Computed values

| compound | system | theory | remark | result |
|---|---|---|---|---|
| elementary step Ru(C2H5)Cp(CO)2* → Ru(C2H4)Cp(CO)2* + H* on the Ru(10-15) surface precovered with 8.9 NH species per nm² | 1.69 nm² cell | rev-vdW-DF2 | this method missed its lab check on clean surfaces' barriers | activation barrier from the adsorbed reactant 0.79 eV; energy of the transition state relative to the gas-phase reactant -0.84 eV |
| cyclo[CCH2CHCHCHCH2CH2CH]* → cyclo[CCHCH2CH2CHCHCHCH]* + H* on Al/Cu-terminated θ-CuAl2(101) | - | rev-vdW-DF2 | this method missed its lab check | activation barrier from the adsorbed reactant 1.13 eV |
| reaction Ni(acac)2* → Ni(CH3C(O)CHC(CH2)O)(acac)* + H* on Ni/Si-terminated NiSi(010) (axes b < a < c) | acac: acetylacetonate | r2SCAN+rVV10//rev-vdW-DF2 | the same calculation in rev-vdW-DF2 missed its lab check; the barrier may be far too high, as the path may not begin at the reactant's lowest pose | activation barrier from the adsorbed reactant 1.11 eV; energy of the transition state relative to the gas-phase reactant -3.03 eV |
| elementary step Ir(CO)* + * → Ir* + CO* on Ir(100) | - | r2SCAN+rVV10//rev-vdW-DF2 | the same calculation in rev-vdW-DF2 missed its lab check | activation barrier from the adsorbed reactant 0.48 eV |
| the reaction Mo((CH3)3CN)2(N(CH3)2)2* → Mo(CH3C(CH2)(CH3)N)((CH3)3CN)(N(CH3)2)2* + H* on Mo(321) precovered with 5.4 Si per nm² | 1.67 nm² cell | RPBE//rev-vdW-DF2 | the reactant is unbound in this method, so this means little | activation barrier from the adsorbed reactant 0.00 eV |
| elementary step Ni(CO)4* → Ni(CO)3* + CO* on NiAl(110) (Al/Ni termination) precovered with 10.7 H per nm² | 0.94 nm² cell | r2SCAN+rVV10//rev-vdW-DF2 | the same calculation in rev-vdW-DF2 missed its lab check on clean surfaces' barriers; the layer rearranges into a higher form than its reference, and a lower one may exist; the saddle has no imaginary mode on a rigid slab | activation barrier from the adsorbed reactant 0.63 eV |
| reaction Mo(HN(CH3)2)(N(CH3)2)3N* → Mo(N(CH3)2)3N* + HN(CH3)2* on Mo/N-terminated β-Mo2N(001) | - | optB88-vdW//rev-vdW-DF2 | the same calculation in rev-vdW-DF2 missed its lab check; only an estimate, as no saddle converged | activation barrier from the adsorbed reactant 0.94 eV |
| reaction Hf(CH3)Cp2* → Hf(CH3)(Cp)* + (Cp)* on Si-terminated HfSi(210) (axes b < c < a) | - | optB88-vdW//rev-vdW-DF2 | the same calculation in rev-vdW-DF2 missed its lab check | activation barrier from the adsorbed reactant 0.26 eV |
| the reaction COH* → CO* + H* on Hf/N-terminated HfN(100) | - | optB88-vdW//rev-vdW-DF2 | the same calculation in rev-vdW-DF2 missed its lab check | activation barrier from the adsorbed reactant 0.84 eV |
| elementary step SiH3CH3* → CH3* + SiH3* on the Si-terminated tetragonal MoSi2(112) slab bearing 9.7 CO species per nm² | 1.24 nm² cell | RPBE//rev-vdW-DF2 | the surface itself rearranges; the layer rearranges into a lower form than its reference; an adsorbed state may be short-lived; the layer has a lower arrangement that the search missed; the barrier may be too high, as the path starts above the reactants' lowest state; counts from the reactant's rearranged layer; the top may be too high, as its layer is in a higher form than the reactant's; may include a further rebuilding of the surface; only an estimate, as no saddle converged; the reactant is unbound in this method, so this means little | activation barrier from the adsorbed reactant 3.08 eV |
| reaction Rh(C2H4)2(acac)* → Rh(CH3C(O)CHC(CH2)O)(C2H4)2* + H* on Rh(211) precovered with 11.2 B per nm² | 1.78 nm² cell, acac: acetylacetonate | RPBE//rev-vdW-DF2 | - | activation barrier from the adsorbed reactant 0.82 eV; energy of the transition state relative to the gas-phase reactant 0.92 eV |
| loss of one H from SiHOC(CH3)(CHC(CH3)(O))* to form SiOC(CH3)(CHC(CH3)(O))* and H* on platinum (111) | - | rev-vdW-DF2 | this method missed its lab check | activation barrier from the adsorbed reactant 0.44 eV |
| COOH* → CO* + OH* on the Si/Ti-terminated C54-TiSi2(131) surface, indexed with a < b < c | - | RPBE//rev-vdW-DF2 | - | activation barrier from the adsorbed reactant 0.45 eV |
| the reaction AlH3(N(CH3)3)* → AlH2(N(CH3)3)* + H* on Al-terminated RuAl(100) precovered with 2.5 Me-amd per nm² | 1.61 nm² cell, Me-amd: N,N'-dimethylacetamidinate | rev-vdW-DF2 | this method missed its lab check on clean surfaces' barriers | activation barrier from the adsorbed reactant 0.81 eV |
| *SiCl2OH → *SiCl2 + *OH on the Si-terminated (110) facet of Mo5Si3 | - | r2SCAN+rVV10//rev-vdW-DF2 | the same calculation in rev-vdW-DF2 missed its lab check | activation barrier from the adsorbed reactant 0.63 eV |
| decomposition of surface-bound RhCl3 to surface-bound RhCl2 and Cl on Si-terminated MnP-type RhSi(011) (b < a < c) bearing a Rh precoverage of 20.2 per nm² | 1.58 nm² cell | r2SCAN+rVV10//rev-vdW-DF2 | the same calculation in rev-vdW-DF2 missed its lab check on clean surfaces' barriers; an adsorbed state may be short-lived; it may split as it lands; the saddle is mainly another motion than the bond's breaking | activation barrier from the adsorbed reactant 0.23 eV |
| SiHCl3* → SiCl3* + H* on the Si-terminated CoSi2(111) surface with 3.4 acac/nm² preadsorbed | 1.49 nm² cell, acac: acetylacetonate | optB88-vdW//rev-vdW-DF2 | the same calculation in rev-vdW-DF2 missed its lab check on clean surfaces' barriers; the layer rearranges into a lower form than its reference; the layer has a lower arrangement that the search missed; counts from the reactant's rearranged layer; the barrier may be too low, as DFT didn't follow the whole path; a lower path may have been missed | activation barrier from the adsorbed reactant 2.12 eV |
| the reaction Si2H6* → 2 SiH3* on Ni-terminated δ-Ni2Si(100) (axes b < a < c) precovered with 2.9 CH2CHCH2 per nm² | 1.05 nm² cell | r2SCAN+rVV10//rev-vdW-DF2 | the same calculation in rev-vdW-DF2 missed its lab check on clean surfaces' barriers; the layer rearranges into a higher form than its reference, and a lower one may exist; it may split as it lands; only an estimate, as no saddle converged | activation barrier from the adsorbed reactant 0.78 eV |
| the reaction cyclo[C(CH3)CH2CH2CHCH]* → MeCpH* + H* on Al-terminated D023-ZrAl3(110) | MeCpH: 1-methylcyclopentadiene | RPBE//rev-vdW-DF2 | - | activation barrier from the adsorbed reactant 1.34 eV |
| decomposition of ScCl3* to ScCl2* + Cl* over Al/Sc-terminated Al3Sc(111) in the presence of coadsorbed C2H5 (5.2 nm⁻²) | 1.16 nm² cell | optB88-vdW//rev-vdW-DF2 | the same calculation in rev-vdW-DF2 missed its lab check on clean surfaces' barriers; the saddle has no imaginary mode on a rigid slab; the layer rearranges into a higher form than its reference, and a lower one may exist; getting through the layer probably has a higher barrier | activation barrier from the adsorbed reactant 0.67 eV; energy of the transition state relative to the gas-phase reactant -0.71 eV |